compound, symmetry, system, method, result
NbPd8Ti2, #12, -, r2SCAN+rVV10, DOS within ~0.4 eV of EF 0.541 states/eV per atom
BCuSe2, #12, "substitutional phosphorus on the selenium site (3-fold site), 1-in-16 replacement", PET-OMAD-S (machine-learned potential), substitution energy 0.53 eV
Mo2PtC, P-3m1, "B substituting for C, 1 in 9", GGA-PBEsol, substitution energy -0.09 eV
As2CaO8Zr, #12, -, MACE-MPA-0 (machine-learned potential), average volume per atom 15.0 Å^3/atom